Calculations on HgBr in I4/mmm with GW (G₀W₀@HSE06) yield a calculated band gap of 3.97 eV.